## InGaZnO4 (amorphous, low density, 4.75 g/cm³), Zn atom (bonded to 3 O; 2.95 Å from the defect) at an O vacancy holding one H (charge -1; as H on metal; the missing O was bonded to 3 In; nearest metals In at 2.0 Å, In at 2.6 Å, In at 2.9 Å, Zn at 3.1 Å and In at 3.6 Å)
HSE06 on r2SCAN geometries results
remark: such values missed their lab check; a learned potential made the glass; metals trap two of the electrons, and in HSE06 such forms are almost never as stable as charge +1
quadrupole coupling C_Q of ⁶⁷Zn: 52.4 MHz